{"formula": "ordered ZnSn0.5Si0.5P2", "sg": "I-4", "case": "point defect As(Si)", "xc": "r2SCAN with HSE06 band edges", "(+/0) CTL above the VBM [eV]": 1.30, "(+/0) CTL below the CBM [eV]": 0.65, "(0/-) CTL above the VBM [eV]": 1.71, "(0/-) CTL below the CBM [eV]": 0.24}